DFT results

r2SCAN meta-GGA gives YGeB [I4₁md, No. 109] a magnetic moment of 0.00 μB/atom.
r2SCAN meta-GGA predicts that Cu₃MgCoO₆ [C2, No. 5] has a magnetic moment of 0.00 μB/atom.
DFT (PBE) predicts that Li₅Pd [P6₃/mmc, No. 194] has a magnetic moment of 0.00 μB/atom.
DFT (PBE) predicts that CoCrF₆ [R-3, No. 148] has a magnetic moment of 0.12 μB/atom.
r2SCAN+U predicts that Na₂Fe₃O₆ [C2/m, No. 12] has a magnetic moment of 0.36 μB/atom.
r2SCAN meta-GGA predicts that Tm₂In [I4/mcm, No. 140] (remark: 4f moments left out) has a magnetic moment of 0.32 μB/atom.
PBE0 predicts that potassium trifluorostannate(II) [R3c, No. 161] has a magnetic moment of 0.00 μB/atom.
DFT (PBE) gives Rb₂TiMoF₆ [Fm-3m, No. 225] a magnetic moment of 0.00 μB/atom.
DFT (PBE) gives rock-salt titanium carbide a magnetic moment of 0.00 μB/atom.
r2SCAN meta-GGA predicts that ZrMn2Fe3P3 [Amm2] has a magnetic moment of 0.00 μB/atom.
DFT (PBE) predicts that La₂AgAu [Fm-3m, No. 225] has a magnetic moment of 0.00 μB/atom.
r2SCAN+rVV10 predicts that TlBa₂TaO₆ [I4/m, No. 87] has a magnetic moment of 0.00 μB/atom.
r2SCAN+U gives NiCr2TcO6 [R3] a magnetic moment of 0.00 μB/atom.
r2SCAN+rVV10 gives NaTiF₄ [P2₁/c, No. 14] a magnetic moment of 0.00 μB/atom.
r2SCAN meta-GGA predicts that KPdReO₅ [Imma, No. 74] has a magnetic moment of 0.02 μB/atom.
r2SCAN meta-GGA gives BaSc₂F₈ [Fm-3m, No. 225] a magnetic moment of 0.00 μB/atom.
r2SCAN meta-GGA predicts that Ti₄WMoGa₂ [P4/mmm, No. 123] has a magnetic moment of 0.00 μB/atom.
r2SCAN meta-GGA predicts that Co₃Fe₃O₆(BO₃)₂ [P2₁/m, No. 11] has a magnetic moment of 0.00 μB/atom.
r2SCAN+rVV10 gives La2GeBr2 [R-3m] a magnetic moment of 0.00 μB/atom.
r2SCAN meta-GGA gives Rb₂AgCuF₆ [P4/mmm, No. 123] a magnetic moment of 0.11 μB/atom.
r2SCAN meta-GGA predicts that KLi₆TaO₆ [R-3m, No. 166] has a magnetic moment of 0.00 μB/atom.
DFT (PBE) predicts that NaZrSiN₃ [Cmcm, No. 63] has a magnetic moment of 0.00 μB/atom.
r2SCAN meta-GGA predicts that Cs₂Pt₃S₄ [Fmmm, No. 69] has a magnetic moment of 0.00 μB/atom.
HSE06 hybrid DFT predicts that Sr₉P₅N₁₂ [P-1, No. 2] has a magnetic moment of 0.00 μB/atom.